First-principles data

(010) orthorhombic dicopper tin trisulfide surface (space group Imm2), t_film = 22.8 Å by r2SCAN+SOC => E_surf 0.36 J/m²
Fr2Na3Br5 (space group C2/m), neutral Na vacancy (6-fold site), 30-atom cell by r2SCAN => net magnetic moment of the simulation cell (spin only) 0.999 Bohr magnetons, largest local spin magnetic moment μ_spin 0.174 Bohr magnetons